Simulation summary

PET-OMat-S (machine-learned potential) gives B4Co3FeNi4 [Amm2] a formation energy from the elements of -0.26 eV atom⁻¹.
GGA-PBE gives Na2NbO6Ta [Fm-3m] a formation energy from the elements of -2.59 eV atom⁻¹.
PET-OMat-S (machine-learned potential) gives a sheet of BiSbSe3 [R3m] (1 layer) (remark: doubtful: it includes the strain energy of another functional's geometry) a formation energy from the elements of -0.32 eV atom⁻¹.
PET-MAD-S 1.6 (machine-learned potential) predicts that Al3Ru2 [I4/mmm] has a formation energy from the elements of -0.76 eV atom⁻¹.
r²SCAN gives MoReSe4 [Cm] (remark: doubtful: it includes the strain energy of another functional's geometry) a formation energy from the elements of -0.43 eV atom⁻¹.
When CoSi2 (Fm-3m) is measured, the formation enthalpy is -0.356 eV/atom (298 K). rVV10 gives fluorite-type CoSi2 [Fm-3m] (remark: doubtful: it includes the strain energy of another functional's geometry) a formation energy from the elements of -0.34 eV atom⁻¹.
MACE-MPA-0 (machine-learned potential) predicts that a 2D sheet of BiSbSe2Te has a formation energy from the elements of -0.28 eV atom⁻¹.
revPBE predicts that a sheet of Tl4HF3 has a formation energy from the elements of -1.17 eV atom⁻¹.
PET-OMat-S (machine-learned potential) gives a 2D sheet of LuS2Se2Ta [Pm] (1 monolayer) (remark: doubtful: it includes the strain energy of another functional's geometry) a formation energy from the elements of -1.24 eV atom⁻¹.
revPBE gives WMoS2O2 [Cmmm] (remark: doubtful: it includes the strain energy of another functional's geometry) a formation energy from the elements of -0.89 eV atom⁻¹.
Experimentally, Bi2Se3 (R-3m) has a formation enthalpy of -33.45 kcal/mol (298 K, thermochemical measurement). DFT-LDA gives Bi2Se3 [Pnma] a formation energy from the elements of -0.35 eV atom⁻¹.
r²SCAN gives AsGa6P3Sb2 [Pm] a formation energy from the elements of -0.36 eV atom⁻¹.
GGA-PBEsol predicts that GeLi4O4 [Cmcm] has a formation energy from the elements of -2.05 eV atom⁻¹.
PET-OMAD-S (machine-learned potential) predicts that In4B2AsP5 [Cm] has a formation energy from the elements of -0.07 eV atom⁻¹.
GGA-PBEsol predicts that C3Ta2V [Immm] has a formation energy from the elements of -0.59 eV atom⁻¹.
In experiments on CrSi2 (P6222), the formation enthalpy is -23 kcal/mol (298 K). GGA-PBE predicts that CrSi2 [I4/mmm] (remark: doubtful: it includes the strain energy of another functional's geometry) has a formation energy from the elements of -0.31 eV atom⁻¹.
r²SCAN gives CaP4SrZn4 [C2/m] a formation energy from the elements of -0.83 eV atom⁻¹.
GGA-PBEsol gives LaGa6 [P4/nbm] a formation energy from the elements of -0.40 eV atom⁻¹.
GGA-PBEsol predicts that CrCsF4 [P-62m] has a formation energy from the elements of -2.75 eV atom⁻¹.
GGA-PBEsol predicts that TiPdSi2 [Pmc21] has a formation energy from the elements of -0.56 eV atom⁻¹.
MACE-MPA-0 (machine-learned potential) gives As4BiP2Pd8SbSr4 [I4mm] a formation energy from the elements of -0.74 eV atom⁻¹.
MACE-MPA-0 (machine-learned potential) predicts that Al2Ga2O8Sn [C2/m] has a formation energy from the elements of -2.41 eV atom⁻¹.
GGA-PBEsol gives Ga4Al2P5As [Cm] a formation energy from the elements of -0.42 eV atom⁻¹.
GGA-PBE predicts that a 2D sheet of GaIn3S4 (remark: doubtful: it includes the strain energy of another functional's geometry) has a formation energy from the elements of -0.53 eV atom⁻¹.